Simulation summary

AsBaPPd2 in P4mm by PET-MAD-S 1.6 (machine-learned potential) → ΔEf -0.9 eV atom⁻¹